DFT results

formula; symmetry; case; functional; remark; smallest-magnitude principal component of A(²⁷Al) [MHz]; intermediate-magnitude principal component of A(²⁷Al) [MHz]; ²⁷Al principal hyperfine constant A_ii (largest in magnitude) [MHz]
wurtzite AlN; P63mc; Ga on Al's site next to Li on Al's site, charge 0, spin 1, about Cs symmetry, nucleus: Al with 4 N at 1.87 to 1.91 Å, 4.62 Å from the atom with the most spin, mean of 2 alike; hybrid DFT (HSE06); the isotropic part lacks core polarization; -12.2; -13.7; -14.1